compound	symmetry	functional	linear pressure coefficient of Eg [meV/GPa]	calculated dE_g/d ln V [eV]	calculated volume deformation potential of the minimum direct band gap [eV]	bulk modulus under hydrostatic loading [GPa]
Na3InS3	C2/c	r2SCAN+rVV10	35.6	-0.98	-0.98	27.5